Computed values

Task: estimate the r2SCAN result for Ba5Pt2Ge in I4/mcm.
Answer: nearest neighbours (Pt–Pt) 2.82 Å, nearest neighbours (Ba–Pt) 3.30 Å and nearest neighbours (Ba–Ge) 3.57 Å

Q: What does r2SCAN give for Sc2VNi9 in P4/mmm, #123?
A: The nearest neighbours (Ni–Ni) is 2.45 Å, the nearest neighbours (V–Ni) is 2.45 Å and the nearest neighbours (Sc–Ni) is 2.56 Å.

Task: estimate the r2SCAN+U result for Sr2CoCmO6 in P-1, #2.
Answer: nearest neighbours (Co–O) 1.83 Å, nearest neighbours (Cm–O) 2.08 Å and nearest neighbours (Sr–O) 2.56 Å

Q: What does r2SCAN+rVV10 give for C6H15F4NS in P-1, #2?
A: The nearest neighbours (C–H) is 1.09 Å, the nearest neighbours (C–N) is 1.48 Å and the nearest neighbours (S–F) is 1.59 Å.